First-principles data

With ωB97M-V//ωB97X-D3(BJ), we obtain for the gas-phase ligand exchange Ir(acac)(cod) + BCl<sub>3</sub> → Ir(cod)Cl + BCl<sub>2</sub>OC(CH<sub>3</sub>)(CHC(CH<sub>3</sub>)(O)) (acac: acetylacetonate, cod: 1,5-cyclooctadiene) (remark: not checked against measurements) a TS enthalpy at 298 K relative to separated reactants (singlet pathway, step 1 of 2) of -6.5 kJ mol⁻¹. With r2SCAN-D4//ωB97X-D3(BJ), we obtain for the gas-phase metathesis reaction Rh(C5HF6O2)(CO)<sub>2</sub> + AlH(CH<sub>3</sub>)<sub>2</sub> ⟶ RhH(CO)<sub>2</sub> + Al(C5HF6O2)(CH<sub>3</sub>)<sub>2</sub> (hfac: hexafluoroacetylacetonate) (remark: not checked against measurements) a TS enthalpy at 298 K relative to separated reactants (singlet pathway, step 1 of 2) of -30.7 kJ mol⁻¹.